First-principles data

| formula | system | theory | remark | q<sub>Bader</sub>(F) with the core hole (hole charge included) [e] | change in adsorbate Bader electron population from the ground state to the core-hole state (overestimates electron transfer) |
|---|---|---|---|---|---|
| amorphous HfO<sub>2</sub> surface at a coverage of 6.7 F atoms per nm² | F atom (bonded to Cl; F-Cl 1.65 Å) of intact adsorbed ClF3, at a coverage of 0.84/nm² | r2SCAN on r2SCAN+rVV10 geometries | one small patch, and a learned potential made the glass; the surface is metastable, as it has a lower form; partly dissociated, with a bond stretched by over 18%; at best metastable, as a reacted form is lower; less sure, as electrons probably drifted into a level that the hole pulls down | 0.12 | 0.29 |